Simulation summary

According to DD-PBE0 on HSE06 geometries, the V_N-Si_B complex in cubic boron nitride (charge 0, spin 1, about C3v symmetry, nucleus: B with 4 N at 1.55 to 1.58 Å, 2.65 Å from the atom with the most spin, mean of 6 alike) has a ¹¹B isotropic HFCC of 2.40 MHz, a ¹¹B anisotropic hyperfine constant b (A∥ = a + 2b) of 0.70 MHz, a boron-11 quadrupole coupling constant (QCC) of 0.15 MHz and a N↑ − N↓ in the atom's Voronoi cell of 0.004 electrons.